the reactant complex of the gas-phase protolysis RhF6 + CH3C(O)OH → Rh(CH3C(O)O)F5 + HF, quartet | ωB97X-D3(BJ) | H-F distance (bond that the reaction forms): 1.14 Å | H-F Mayer bond order (bond that the reaction forms): 0.51